Calculations on Sc10Al3Sb3 (P-62m) with r2SCAN yield a worst-axis resistivity scaling figure of merit ρ0 × λ of 47.4 ×10⁻¹⁶ Ω m² and a current spin polarization of 0.0 %.
Calculations on Cr2NiRh2 (C2/m) with r2SCAN yield an E_f of 0.0 eV per atom.
With r2SCAN, we obtain for Ti2ON2 (P1) a per-atom electron population of the occupied Ti(3d) states of 2.1, a titanium 3d band centre (filled states only, valence band top at zero) of -3.27 eV, a per-atom electron population of the occupied O(2p) states of 4.9, an oxygen 2p band centre (filled states only, valence band top at zero) of -4.01 eV, a per-atom electron population of the occupied N(2p) states of 4.1 and a nitrogen 2p band centre (filled states only, valence band top at zero) of -2.53 eV.
With r2SCAN, we obtain for La3Rh2Al9 (Immm) an ε2^inter(3 eV) of 14 and an ε2^inter(5 eV) of 9.7.
Calculations on Rb2CrU2S6 (C2/m) with r²SCAN+rVV10 yield an atomic volume of 28 Å³/atom.
Calculations on La2RhAg2 (C2/m) with r2SCAN yield a free-carrier plasma energy without interband screening of 2.84 eV, a lowest principal unscreened plasma frequency of 2.39 eV, a lowest plasmon energy of 10.78 eV, a plasmonic FOM (−Re ε/Im ε) at 633 nm of 0.03, a solar-weighted absorptance of an optically thick sample of 45 % and a VLT (10 nm film) of 30 %.
With r2SCAN, we obtain for K2CeCuF8 (P-1) a conduction-band effective mass along a of 6.8 m_e.
Calculations on MoRu6Ga5 (Immm) with r2SCAN yield an atomic volume of 14 Å³/atom.